Calculated properties

[PBE] orthorhombic ordered AlP0.75As0.25 (Amm2): lowest ω_opt(Γ) (< 0 if imaginary) = 87.06 cm^-1
[HSE06@PBE] α-sodium hydroxide, at p = 3 GPa: calculated bandgap = 4.97 eV